According to r²SCAN, niobium zirconium boride (Nb4ZrB6) (space group Cmmm, orthorhombic) has a cell volume per atom of 11.1 A^3/atom.